Simulation summary

At the r²SCAN with semicore states level, an O atom (bonded to 1 Ga and 3 Zn at 1.88 to 2.07 Å) in amorphous Ga-Zn oxide (Ga:Zn = 1:5) (defect-free, quenched sample 6) (remark: such values missed their lab check; a learned potential made the glass; the sign means little, as η is near 1) shows a nuclear quadrupole coupling constant C_Q of ¹⁷O of 2.85 MHz. At the LAK on r²SCAN geometries level, an O atom (bonded to 3 In and 1 Ga; 2.79 Å from the defect) at an O vacancy holding two H (charge +2; as one H on metal and a hydroxyl; the missing O was bonded to 2 In and 1 Ga; nearest metals In at 2.0 Å, In at 2.1 Å, Ga at 2.8 Å, Ga at 3.0 Å and Ga at 3.4 Å) in amorphous mixed oxide of indium, gallium and zinc in the atomic proportions 3:2:1 (remark: such values missed their lab check; a learned potential made the glass) shows a nuclear quadrupole coupling constant C_Q of ¹⁷O of -1.48 MHz. At the LAK on r²SCAN geometries level, an O atom (bonded to 3 In and 1 Zn at 2.14 to 2.44 Å) in amorphous In-Zn oxide (In:Zn = 5:1) (defect-free, quenched sample 4) (remark: such values missed their lab check; a learned potential made the glass) shows a nuclear quadrupole coupling constant C_Q of ¹⁷O of 3.28 MHz. At the r²SCAN with semicore states level, an O atom (bonded to 3 Ga at 1.85 to 1.88 Å) in amorphous mixed oxide of indium, gallium and zinc in the atomic proportions 1:4:1 (undefected host, quenched structure no. 4) (remark: such values missed their lab check; a learned potential made the glass) shows a nuclear quadrupole coupling constant C_Q of ¹⁷O of 5.82 MHz. According to r2SCAN, an O atom (bonded to 4 Zn; 3.41 Å from the defect) at an O vacancy holding one H (charge +1; as H on metal; the missing O was bonded to 2 In and 2 Zn; nearest metals Zn at 2.0 Å, Zn at 2.0 Å, In at 2.2 Å, In at 2.9 Å and Zn at 3.2 Å) in amorphous indium zinc oxide with an atomic In:Zn ratio of 1:5 (remark: such values missed their lab check; a learned potential made the glass) has a nuclear quadrupole coupling constant C_Q of ¹⁷O of -2.78 MHz and a quadrupolar asymmetry parameter η_Q of 0.22. According to r²SCAN with semicore states, an O atom (bonded to 2 Ga and 1 Zn at 1.82 to 2.06 Å) in amorphous gallium zinc oxide with an atomic Ga:Zn ratio of 5:1 (undefected host, quenched structure no. 3) (remark: such values missed their lab check; a learned potential made the glass) has a nuclear quadrupole coupling constant C_Q of ¹⁷O of 5.53 MHz. At the r2SCAN level, an O atom (bonded to 3 Ga; 3.02 Å from the defect) at an O vacancy (charge 0; the missing O was bonded to 3 Ga; nearest metals Ga at 1.5 Å, Ga at 1.6 Å, Ga at 2.1 Å, Ga at 3.3 Å and Ga at 3.4 Å) in amorphous indium gallium oxide with an atomic In:Ga ratio of 1:5 (remark: such values missed their lab check; a learned potential made the glass) shows a nuclear quadrupole coupling constant C_Q of ¹⁷O of 6.65 MHz and a quadrupolar asymmetry parameter η_Q of 0.28. According to LAK on r²SCAN geometries, an O atom (bonded to 1 In and 2 Ga; 3.38 Å from the defect) at interstitial H (charge +1; as a hydroxyl; nearest metals Ga at 2.4 Å, In at 2.5 Å, Ga at 2.5 Å, Ga at 2.8 Å and Ga at 3.0 Å) in amorphous mixed oxide of indium, gallium and zinc in the atomic proportions 2:3:1 (remark: such values missed their lab check; a learned potential made the glass; includes a lasting rearrangement of the glass) has a nuclear quadrupole coupling constant C_Q of ¹⁷O of 4.35 MHz. At the LAK on r²SCAN geometries level, an O atom (bonded to 2 In and 1 Ga; 3.07 Å from the defect) at an O vacancy (charge 0; the missing O was bonded to 3 In and 1 Ga; nearest metals Ga at 1.5 Å, In at 2.0 Å, In at 2.4 Å, In at 2.5 Å and Ga at 3.5 Å) in amorphous indium gallium oxide with an atomic In:Ga ratio of 1:1 (remark: such values missed their lab check; a learned potential made the glass) shows a nuclear quadrupole coupling constant C_Q of ¹⁷O of 3.57 MHz. At the LAK on r²SCAN geometries level, an O atom (bonded to 4 In at 2.11 to 2.24 Å) in amorphous indium zinc oxide with an atomic In:Zn ratio of 1:3 (undefected host, quenched structure no. 6) (remark: such values missed their lab check; a learned potential made the glass) shows a nuclear quadrupole coupling constant C_Q of ¹⁷O of 2.07 MHz. According to HSE06 on r²SCAN geometries, an O atom (bonded to 1 In, 1 Ga and 1 Zn; 3.87 Å from the defect) at interstitial H (charge -1; as a hydroxyl; nearest metals Zn at 2.5 Å, Zn at 2.6 Å, In at 2.8 Å, Ga at 2.9 Å and Zn at 3.1 Å) in a-InGaZnO₄ (low density, 5.24 g/cc) (remark: such values missed their lab check; a learned potential made the glass; the structure isn't a minimum in HSE06; metals trap two of the electrons, and in HSE06 such forms are almost never as stable as charge +1) has a nuclear quadrupole coupling constant C_Q of ¹⁷O of 4.22 MHz. At the HSE06 on r²SCAN geometries level, an O atom (bonded to 2 In and 2 Ga; 2.84 Å from the defect) at an O vacancy holding one H (charge -1; as H on metal; the missing O was bonded to 3 In and 1 Ga; nearest metals In at 1.9 Å, Ga at 2.1 Å, In at 2.1 Å, In at 2.6 Å and In at 3.3 Å) in amorphous indium gallium oxide with an atomic In:Ga ratio of 2:1 (remark: such values missed their lab check; a learned potential made the glass; the structure isn't a minimum in HSE06; it may ionize in a larger cell; metals trap two of the electrons, and in HSE06 such forms are almost never as stable as charge +1) shows a nuclear quadrupole coupling constant C_Q of ¹⁷O of 2.38 MHz. According to r²SCAN with semicore states, an O atom (bonded to 2 In and 2 Ga at 1.90 to 2.33 Å) in amorphous indium gallium oxide with an atomic In:Ga ratio of 3:1 (undefected host, quenched structure no. 5) (remark: such values missed their lab check; a learned potential made the glass) has a nuclear quadrupole coupling constant C_Q of ¹⁷O of -2.45 MHz. At the r²SCAN with semicore states level, an O atom (bonded to 3 Ga at 1.81 to 1.99 Å) in Ga₂O₃ in the amorphous state (undefected host, quenched structure no. 7) (remark: such values missed their lab check; a learned potential made the glass) shows a nuclear quadrupole coupling constant C_Q of ¹⁷O of 4.64 MHz. According to HSE06 on r²SCAN geometries, an O atom (bonded to 2 In and 2 Zn; 2.99 Å from the defect) at two interstitial H from a split H2 (charge 0; as one H on metal and a hydroxyl; the metals nearest to either H are Zn at 1.6 Å, Zn at 1.7 Å, In at 2.6 Å, Zn at 2.6 Å and In at 2.6 Å) in amorphous indium zinc oxide with an atomic In:Zn ratio of 2:1 (remark: such values missed their lab check; a learned potential made the glass) has a nuclear quadrupole coupling constant C_Q of ¹⁷O of 1.91 MHz. According to LAK on r²SCAN geometries, an O atom (bonded to 2 Ga and 1 Zn at 1.87 to 2.00 Å) in amorphous Ga-Zn oxide (Ga:Zn = 2:1) (defect-free, quenched sample 8) (remark: such values missed their lab check; a learned potential made the glass) has a nuclear quadrupole coupling constant C_Q of ¹⁷O of 2.50 MHz. At the r²SCAN with semicore states level, an O atom (bonded to 4 In at 2.08 to 2.22 Å) in amorphous mixed oxide of indium, gallium and zinc in the atomic proportions 10:1:1 (undefected host, quenched structure no. 5) (remark: such values missed their lab check; a learned potential made the glass) shows a nuclear quadrupole coupling constant C_Q of ¹⁷O of -1.73 MHz. At the HSE06 on r²SCAN geometries level, an O atom (bonded to 3 In and 1 Ga; 3.04 Å from the defect) at interstitial H (charge -1; as a hydroxyl; nearest metals Ga at 2.5 Å, In at 2.7 Å, Ga at 2.7 Å, In at 2.9 Å and Ga at 3.1 Å) in amorphous mixed oxide of indium, gallium and zinc in the atomic proportions 3:1:1 (remark: such values missed their lab check; a learned potential made the glass; it may ionize in a larger cell; metals trap two of the electrons, and in HSE06 such forms are almost never as stable as charge +1; includes a lasting rearrangement of the glass) shows a nuclear quadrupole coupling constant C_Q of ¹⁷O of 2.08 MHz. At the LAK on r²SCAN geometries level, an O atom (bonded to 3 Ga; 3.40 Å from the defect) at an O vacancy (charge +2; the missing O was bonded to 3 Ga; nearest metals Ga at 1.8 Å, Ga at 2.2 Å, Ga at 2.5 Å, Zn at 2.9 Å and Zn at 3.8 Å) in amorphous gallium zinc oxide with an atomic Ga:Zn ratio of 1:1 (remark: such values missed their lab check; a learned potential made the glass; includes a lasting rearrangement of the glass) shows a nuclear quadrupole coupling constant C_Q of ¹⁷O of 5.11 MHz. At the HSE06 on r²SCAN geometries level, an O atom (bonded to 4 Zn; 2.91 Å from the defect) at an O vacancy holding two H (charge 0; as two H on metals; the missing O was bonded to 1 Ga and 3 Zn; nearest metals Ga at 1.6 Å, Zn at 2.1 Å, Zn at 2.2 Å, Zn at 2.7 Å and Zn at 3.4 Å) in amorphous mixed oxide of indium, gallium and zinc in the atomic proportions 1:3:6 (remark: such values missed their lab check; a learned potential made the glass) shows a nuclear quadrupole coupling constant C_Q of ¹⁷O of -1.33 MHz. At the r2SCAN level, an O atom (bonded to 2 In and 2 Ga; 2.60 Å from the defect) at an O vacancy (charge 0; the missing O was bonded to 3 In and 1 Ga; nearest metals In at 1.7 Å, Ga at 2.1 Å, In at 2.3 Å, In at 2.4 Å and Ga at 3.0 Å) in amorphous In-Ga oxide (In:Ga = 1:2) (remark: such values missed their lab check; a learned potential made the glass; the sign means little, as η is near 1) shows a nuclear quadrupole coupling constant C_Q of ¹⁷O of -2.16 MHz and a quadrupolar asymmetry parameter η_Q of 0.90. According to r²SCAN with semicore states, an O atom (bonded to 1 In, 1 Ga and 1 Zn at 1.83 to 2.06 Å) in amorphous mixed oxide of indium, gallium and zinc in the atomic proportions 4:1:1 (undefected host, quenched structure no. 7) (remark: such values missed their lab check; a learned potential made the glass) has a nuclear quadrupole coupling constant C_Q of ¹⁷O of 5.22 MHz. At the LAK on r²SCAN geometries level, an O atom (bonded to 4 Zn; 2.40 Å from the defect) at interstitial H (charge -1; as H on metal; nearest metals Zn at 1.6 Å, In at 1.9 Å, Zn at 2.4 Å, Zn at 2.5 Å and Ga at 2.9 Å) in amorphous mixed oxide of indium, gallium and zinc in the atomic proportions 2:1:3 (remark: such values missed their lab check; a learned potential made the glass; usually not the lowest form at this charge) shows a nuclear quadrupole coupling constant C_Q of ¹⁷O of -3.07 MHz. At the r2SCAN level, an O atom (bonded to 4 In; 3.97 Å from the defect) at an O vacancy holding one H (charge +1; as H on metal; the missing O was bonded to 4 In; nearest metals In at 1.9 Å, In at 2.2 Å, In at 2.2 Å, In at 2.7 Å and In at 3.4 Å) in In₂O₃ in the amorphous state (remark: such values missed their lab check; a learned potential made the glass) shows a nuclear quadrupole coupling constant C_Q of ¹⁷O of -1.04 MHz and a quadrupolar asymmetry parameter η_Q of 0.72.